Simulation summary

Task: estimate the r2SCAN+D3(BJ) result for C4H9PO4Te [Pc].
Answer: hole mass (harmonic mean over directions) 1.439 m_e

Task: estimate the DFT (r2SCAN) result for the bismuth tungsten oxide Bi2WO6 [C2/m] (-4.5% uniaxial strain along [010], other dimensions held) (remark: doubtful).
Answer: hole mass (harmonic mean over directions) 2.510 m_e and energy relative to the unstrained cell 34.67 meV/atom